DFT results

DFT-PBEsol predicts that CsRbHgO2 (I4mm) has a K_0 of 26 GPa. DFT-PBEsol gives AgCu2GaO4 (I-42m) a K_0 of 122 GPa. PET-MAD-S 1.6 (machine-learned potential) predicts that LaScRu (P4/nmm) (remark: doubtful: it relaxed to a cell whose proportions differ from the given one's by over 8%) has a K_0 of 64 GPa. DFT-PBEsol predicts that CoAl2 (Fm-3m) has a K_0 of 125 GPa. DFT-PBEsol gives Zn6STe5 (C222) a K_0 of 54 GPa. PET-OMAD-S (machine-learned potential) predicts that TiNbGa2 (P4/mmm) has a K_0 of 130 GPa. DFT-PBEsol gives BaSrZn2SiGe (P3m1) a K_0 of 51 GPa. DFT (LDA) predicts that CsK2LaI6 (R3) has a K_0 of 10 GPa. rVV10 gives Zn2BrCl3 (Fmm2) a K_0 of 21 GPa. SevenNet-l3i5 (machine-learned potential) gives Cs3RbAu2P2 (Pm) a K_0 of 13 GPa. SevenNet-0 (machine-learned potential) predicts that Nb8NiRu3 (C2/m) (remark: doubtful: it relaxed to a cell whose proportions differ from the given one's by over 8%) has a K_0 of 200 GPa. MACE-MPA-0 (machine-learned potential) gives Ga2Al2N3P (Cm) a K_0 of 121 GPa.